Computed values

r2SCAN molecular dynamics run on bare WC(0001), ending in W, recoil ejection of W from the surface, 0.88 nm² slab at 0 K, outermost W with 3 bonds to substrate C, launched at 13.21 eV along the outward normal, single run finished: magnetic moment within the W's atomic spheres (at 173.84 fs) = 4.38 μB, magnetic moment within the W's atomic spheres (at 231.03 fs) = 4.48 μB, magnetic moment within the W's atomic spheres (at 303.81 fs) = 4.51 μB